Computed values

crystal	space group	functional	remark	relative total energy (P21/m phase taken as zero) [meV/atom]
AuAg	P4/nmm	RPA@r2SCAN	doubtful: it includes the strain energy of another functional's geometry	42.13
AlSBr	C2/m	LDA	doubtful: it includes the strain energy of another functional's geometry	-11.00